First-principles data

zinc blende AlN with Sr on 4.17% of the cation sites and Sn on 4.17% of the cation sites, stress-free, one quasi-random Al44Sr2Sn2N48 cell; r²SCAN+rVV10; crystal volume per cation-sublattice site 21.81 Å3
antipolar orthorhombic (Pbca) ZrO2 with La on 3.12% of the cation sites and Nb on 3.12% of the cation sites, stress-free, one quasi-random Zr30LaNbO64 cell; r²SCAN+rVV10; crystal volume per cation-sublattice site 33.91 Å3
HfO2:Gd (Pca2₁, 6.25% cation-site substitution, 1.56% of O sites vacant for charge balance), (001)-oriented film at -1% biaxial strain, single Hf30Gd2O63 special quasirandom structure; r²SCAN+rVV10; crystal volume per cation-sublattice site 33.11 Å3; average anion off-centring along the polar direction, relative to the fluorite sites 0.280 Å; average in-plane stress (positive = tensile, negative = compressive) -4.8 GPa
Sc,F-codoped t-HfO2 (P42/nmc) with 12.5% Sc on the cation sublattice and 6.25% F on the anion sublattice, σ = 0, single SQS configuration, Hf28Sc4O60F4; r²SCAN+rVV10 (remark: the tetragonal cell is distorted, and is tetragonal only on average); crystal volume per cation-sublattice site 33.16 Å3